Simulation summary

GaLaBa2S5 (space group P-1) by r²SCAN+rVV10 => energy spacing of the two uppermost valence bands 0.03 eV
Hf2Pd2AlBi (space group I-42d) by DFT (r2SCAN) => energy spacing of the two uppermost valence bands 0.00 eV
BaB2S6 (space group Cmce) by DFT (r2SCAN) => energy spacing of the two uppermost valence bands 0.33 eV
TlFrI2 (space group R-3m) by r²SCAN+rVV10 => energy spacing of the two uppermost valence bands 0.54 eV